Computed values

At the LDA level, Y2STeH2 [P-3m1] shows a formation energy from the elements of -1.51 eV per atom. At the LDA level, AlCoSc2Ge [C2/m, no. 12] (remark: doubtful: it includes the strain energy of another functional's geometry) shows a formation energy from the elements of -0.69 eV per atom. According to PBEsol, Ru2BaSbP [I4mm, no. 107] has a formation energy from the elements of -0.70 eV per atom. According to r2SCAN+D4, BaAs2O4 [R-3m, no. 166] has a formation energy from the elements of -1.61 eV per atom. According to HSE06, TiPtS4 [I41md] (remark: doubtful: it includes the strain energy of another functional's geometry) has a formation energy from the elements of -0.66 eV per atom. According to rVV10, C10H12Cl2AuN4O2 [P-1] has a formation energy from the elements of -0.21 eV per atom. At the r2SCAN-L level, In3SiSn4 [Cmmm, no. 65] (remark: doubtful: it includes the strain energy of another functional's geometry) shows a formation energy from the elements of 0.22 eV per atom. According to WC, NiNb2HfSi4 [Pm, no. 6] (remark: doubtful: it includes the strain energy of another functional's geometry) has a formation energy from the elements of -0.54 eV per atom. At the HSE06 level, MgCu4P2 [P42/mnm] (remark: doubtful: it includes the strain energy of another functional's geometry) shows a formation energy from the elements of -0.28 eV per atom. According to PBEsol, AuPd3Lu [P-1, no. 2] has a formation energy from the elements of -0.64 eV per atom. At the PET-OMAD-S (machine-learned potential) level, Zn3Ir2Y [P6/mmm, no. 191] shows a formation energy from the elements of -0.44 eV per atom. At the PBEsol level, NbBi2CsSe6 [C2/m, no. 12] shows a formation energy from the elements of -0.56 eV per atom.